fluorine-passivated α-Al2O3(0001) with 10.2 fluorine atoms per nm², reaction Al(acac)2* + F* + Hacac(g) → Al(acac)3* + HF(g) at a top Al atom (originally bonded to 3 F and 3 O), in a rebuilt form of the surface, 1.37 nm² cell | ωB97M-V//r2SCAN+rVV10 (remark: not checked against measurements; a state may be metastable; crowded by its periodic images; the starting site has a lower form; the surface has many rebuilt forms, and lower ones may exist) | ΔE_uptake of the ligand -0.07 eV